First-principles data

Compound	Symmetry	Method	Result
K16Cd8Te15	P1	r2SCAN+rVV10	density 3.87 g/cm3; energy above the convex hull of competing phases 30 meV/atom; crystal binding energy relative to isolated atoms 2.60 eV atom⁻¹
BaSi4O9	Ama2	r2SCAN	density 3.15 g/cm3; energy above the convex hull of competing phases 20 meV/atom; crystal binding energy relative to isolated atoms 6.37 eV atom⁻¹
Hf3Pb2CN	R3m	r2SCAN	density 12.14 g/cm3; crystal binding energy relative to isolated atoms 6.19 eV atom⁻¹; total density of states (TDOS) at E_F 0.238 per eV per atom
In6Ga6O15(AsO4)2	P321	r2SCAN+rVV10	density 6.27 g/cm3; energy above the convex hull of competing phases 128 meV/atom; crystal binding energy relative to isolated atoms 4.66 eV atom⁻¹
ZnNiB2O5	P-1	PBEsol	density 4.45 g/cm3; energy above the convex hull of competing phases 139 meV/atom
Ca7BeMn8Te8O48	P1	r2SCAN+U	density 4.79 g/cm3; energy above the convex hull of competing phases 46 meV/atom
RuSeS	Pmn21	r2SCAN	density 6.96 g/cm3; energy above the convex hull of competing phases 43 meV/atom; crystal binding energy relative to isolated atoms 4.49 eV atom⁻¹
ZrNiPd2	R3m	r2SCAN	density 10.02 g/cm3; crystal binding energy relative to isolated atoms 5.31 eV atom⁻¹; total density of states (TDOS) at E_F 0.337 per eV per atom